PBEsol run on Ga3AlP4 (R3m), uniaxial strain ε = -2.4% along [0001] finished: mean transverse strain = 0.498 %
PBEsol run on BaNiO3 (barium nickelate) (P6_3mc), uniaxial strain ε = -3% along [11-20] finished: mean transverse strain = 0.612 %
r²SCAN run on Be2SSe (P-4m2), +1.6% uniaxial strain along [110] finished: mean transverse strain = -0.436 %
r²SCAN run on Si3CGe2 (I-4m2), uniaxial strain ε = -1.2% along [110] finished: mean transverse strain = 0.315 %
r²SCAN run on ilmenite-type zinc metatitanate, uniaxial strain ε = +2.25% along [0001] finished: mean transverse strain = -0.475 %
r²SCAN run on In2GaN3 (P-3m1), -1.5% uniaxial strain along [0001] finished: mean transverse strain = 0.312 %
r²SCAN run on InGaN2 (P3m1), -2% uniaxial strain along [0001] finished: mean transverse strain = 0.548 %
r²SCAN run on Mg3BN3 (magnesium boron nitride) (P4/mmm), uniaxial strain ε = +2.4% along [110] finished: mean transverse strain = -0.649 %
r²SCAN run on Mg4CdZnO6 (P-3m1), -2.4% uniaxial strain along [0001] finished: mean transverse strain = 0.565 %
r²SCAN run on Pb3Sn3S2Se4 (P-3m1), +0.75% uniaxial strain along [1-100] finished: mean transverse strain = -0.231 %
PBEsol run on ZrNbSe4 (I-4m2), uniaxial strain ε = -1.5% along [001] finished: mean transverse strain = 0.087 %
r²SCAN run on In4NPAs2 (R3m), +2% uniaxial strain along [1-100] finished: mean transverse strain = -0.623 %